formula	space group	case	method	result
M-type lutetium tantalate	-	-	r2SCAN50+SOC	computed energy gap 9.16 eV
Ag3NbS3Se	R3m	on the lattice of Ag3VS3Se	HSE	computed min. direct gap 2.901 eV
Zn2Sb2O7	C2/m	-	GGA-PBEsol	polycrystalline shear wave velocity 2.248 km/s; Debye temperature (elastic) 309.5 K
NiAs-type scandium monotelluride	-	under uniaxial strain of +2% in the [1-100] direction	r²SCAN	computed energy gap 0.00 eV